DFT results

Task: estimate the PBEsol result for substitutional Sc (Ta site) at the 1/2⟨111⟩ dislocation of edge character in tantalum (Ta) [No. 229] (Burgers vector 1/2⟨111⟩, line along ⟨112⟩, glide plane (110), one defect per 8.0 Å of line).
Answer: Sc nearest-neighbour distance in bulk 2.90 Å and Löwdin atomic charge on Sc (bulk) 0.31 e

Q: What does PBEsol give for substitutional Sc (Ag site) at the 1/2⟨110⟩ dislocation of edge character in silver (Ag) [No. 225] (Burgers vector 1/2⟨110⟩, line along ⟨112⟩, glide plane (111), one defect per 9.9 Å of line)?
A: The d_NN(Sc) at the dislocation core is 2.81 Å, the net charge of Sc at the dislocation core from Löwdin population analysis is 0.18 e, the lowest-energy site to core center distance is 4.8 Å and the excess Voronoi cell volume at its preferred segregation site in the solute-free core is 5.6 %.

Task: estimate the PBEsol result for Sc_Zr at the prismatic ⟨a⟩ edge dislocation in zirconium (Zr) [No. 194] (Burgers vector 1/3⟨11-20⟩, line along [0001], glide plane (1-100), one defect per 10.2 Å of line).
Answer: Sc nearest-neighbour distance in bulk 3.15 Å and Löwdin atomic charge on Sc (bulk) 0.37 e